According to r2SCAN meta-GGA, indium replacing zinc (In<sub>Zn</sub>) in ordered ZnSe<sub>0.25</sub>S<sub>0.75</sub> (P-43m, no. 215) (atomically ordered alloy) has a number of singly occupied orbitals in the +1 charge state of 0.0, a number of singly occupied orbitals in the 0 charge state of 1 and a number of singly occupied orbitals in the -1 charge state of 0.0.